First-principles data

crystal; case; method; formation energy [eV atom⁻¹]
NbWMoS6; 2D form; PET-OMAD-S (machine-learned potential); -1.0